α-cristobalite SiO₂(101) slab bearing 4.9 single silanols (≡Si-OH) per square nanometer of surface, band of the Si-O stretch of OH bonded to Hf and Si (one mode per cell) at the reacting site before the step O-HfCl3* + H2O → O-HfCl2(OH)* + HCl (earlier: HfCl4 binds at O-H and loses Cl as HCl), 1.6 nm² per periodic cell; rev-vdW-DF2 (remark: not checked against measurements; less sure, as it couples to atoms that were held); infrared intensity (per cell, field normal to the surface): 33 km/mol